formula; symmetry; theory; remark; V/N [A^3/atom]
GaFe2B2; Cmmm; MACE-MPA-0 (machine-learned potential); -; 9.0
Al4ZnMgO8; Amm2; r2SCAN meta-GGA; -; 8.6
Cu4MgCaSi2Se6Te2; Cm; PET-OMat-S (machine-learned potential); -; 24.3
ScNbFeGe2; C2/m; DFT (PBEsol); -; 15.8
Mo2SSe3; Pmn2_1; r2SCAN+rVV10; -; 20.0
Sn6Ni2Co2Y; Fmm2; DFT (PBEsol); -; 18.6
Sn3Zr2S7Se3; Cm; HSE06+D3; -; 24.5
Ti2CoIn; C2/m; PET-OMat-S (machine-learned potential); -; 16.9
Ga2Pt4HfY; P-6m2; DFT (PBEsol); -; 17.5
OsRb2O4; I-42m; MACE-MPA-0 (machine-learned potential); doubtful: it relaxed to a cell whose proportions differ from the given one's by over 8%; 26.1
InCuAuHf; F-43m; r2SCAN meta-GGA; -; 17.7
Hf5ZrSi3; Amm2; PET-MAD-S 1.6 (machine-learned potential); -; 19.0